First-principles data

| Crystal | Space group | Functional | Result |
|---|---|---|---|
| NiCrO₄·H₂O | C2/c | r²SCAN+U | shortest O–H bond length 0.99 angstrom; shortest Cr–O bond length 1.63 angstrom; shortest Ni–O bond length 1.98 angstrom |
| ScVNi2Sn2 | Pmn21 | r²SCAN shifted to the HSE06 gap | refractive index along the a axis at 589 nm 3.73; index of refraction for b-polarized light (589 nm) 3.98; index of refraction along c at a wavelength of 589 nm 4.07 |
| ScZn2Al | Ama2 | r2SCAN meta-GGA | real permittivity ε′ at 633 nm -5.7; imaginary relative permittivity (2nk) at 633 nm 21 |
| AgCrSnSe₄ | Imma | r2SCAN meta-GGA | electron density-of-states effective mass 0.19 mₑ; effective density of states at the conduction band edge at 300 K 2.1e+18 cm⁻³; splitting between the lowest CB and the next like-spin CB 0.08 eV; hole effective mass 0.86 mₑ; effective hole mass for density of states calculations 2.1 mₑ; hole effective density of states (Nv) at 300 K 7.8e+19 cm⁻³ |